Simulation summary

| formula | space group | case | theory | remark | result |
|---|---|---|---|---|---|
| VCo3 | - | (0001) film, about 14 Å thick, with Ru for the outermost Co | HSE | - | DOS near EF (about ±0.2 eV) 0.732 states/eV per atom |
| CrRh | Cmmm, #65 | - | vdW-DF-C09 | doubtful: it includes the strain energy of another functional's geometry | formation energy -0.1 eV atom⁻¹ |
| (101) FeRh3Al2 surface | P4/mmm, #123 | 5.6 Å thick | GGA-PBEsol | - | surface energy σ 2.6 J/m² |
| SrMg2PtIn | I4mm, #107 | neutral Mg on the Pt site (MgPt), supercell size: 25 atoms | WC | - | DOS near EF (about ±0.4 eV) 0.543 states/eV per atom |
| (100) Sr4CaS5 surface | I4/mmm, #139 | 4.2 Å thick | GGA-PBEsol | - | CBM depth below vacuum 1.9 eV |
| Hf6In5Sb | Cmmm | Zn substituting for In (site 2 of 3), 1 in 15 | r²SCAN | - | DOS near EF (about ±0.4 eV) 0.562 states/eV per atom |
| Zr5Pb3O | P63/mcm, #193 | Cl at the O position (ClO), on 1 of 4 sublattice sites | GGA-PBEsol | - | DOS near EF (about ±0.4 eV) 0.553 states/eV per atom |
| SiS2 | P21/c, #14 | Zn at the Si position (ZnSi), on 1 of 12 sublattice sites | LDA+U | - | cell spin magnetic moment 1.939 Bohr magnetons; largest local magnetic moment (spin contribution) 0.240 Bohr magnetons |
| (100) Fe7Si surface | I4/mmm, #139 | 5.9 Å thick | HSE | - | DOS near EF (about ±0.2 eV) 0.378 states/eV per atom; electron spin polarization in an energy window around EF -26.48 %; largest local magnetic moment (spin contribution) 3.104 Bohr magnetons |
| ScZrZn2 | Fm-3m | (110) surface, 11.6 Å film | HSE12s+SOC | - | DOS near EF (about ±0.2 eV) 0.657 states/eV per atom |
| Sn5Se5S | C2/m, #12 | - | HSE | doubtful: it includes the strain energy of another functional's geometry | formation energy -0.3 eV atom⁻¹ |
| FeCoPd4Ni5 | Cm | - | r²SCAN | - | DOS near EF (about ±0.4 eV) 0.840 states/eV per atom; electron spin polarization in an energy window around EF -66.43 %; largest local magnetic moment (spin contribution) 3.275 Bohr magnetons; enthalpy of mixing ΔH_mix from the C2/m end members Co2Pd4Ni5 and Fe2Pd4Ni5 -4.818 meV atom⁻¹ |